{"compound": "Rh₄MgBa₂Sb₃", "space_group": "No. 115", "system": "121Sb Mössbauer parameters", "method": "r2SCAN meta-GGA", "average isomer shift relative to InSb [mm/s]": 1.56}
{"compound": "V₃CaSb₄", "space_group": "No. 69", "system": "121Sb Mössbauer parameters", "method": "r2SCAN meta-GGA", "average isomer shift relative to InSb [mm/s]": 0.27}
{"compound": "Ru₃NiSb₈", "space_group": "No. 10", "system": "121Sb Mössbauer parameters", "method": "r2SCAN meta-GGA", "average isomer shift relative to InSb [mm/s]": -0.29}
{"compound": "ThKSb₂Se₆", "space_group": "No. 14", "system": "121Sb Mössbauer parameters", "method": "r²SCAN+rVV10", "average isomer shift relative to InSb [mm/s]": -6.06}
{"compound": "Y₃CaSb₄", "space_group": "No. 13", "system": "121Sb Mössbauer parameters", "method": "r²SCAN+rVV10", "average isomer shift relative to InSb [mm/s]": 1.12}
{"compound": "Gd₂K₂Sb₂Se₉", "space_group": "No. 12", "system": "121Sb Mössbauer parameters", "method": "r²SCAN+rVV10", "average isomer shift relative to InSb [mm/s]": -4.87}
{"compound": "Mg2CdSb2", "space_group": "P3m1", "system": "121Sb Mössbauer spectrum", "method": "r²SCAN+rVV10", "average isomer shift relative to InSb [mm/s]": 0.84}
{"compound": "CuTi₂Sb₃", "space_group": "No. 115", "system": "121Sb Mössbauer parameters", "method": "r2SCAN meta-GGA", "average isomer shift relative to InSb [mm/s]": 0.39}